[GFN1-xTB (tight binding)] wurtzite Si0.5Ge0.5 [P63mc], -3.6% strain applied along the [0001] axis: lowest optical phonon frequency at Γ (imaginary shown as negative) = 55.45 cm^-1